an estimate of Eu²⁺'s light (r2SCAN+U ΔSCF and a learned potential's force constants) gives SrAl2S4 (space group I-42d) an estimated energy difference between the Eu(II) absorption and emission maxima of 0.17 eV and an estimated Eu²⁺ emission bandwidth at room temperature of 163 meV.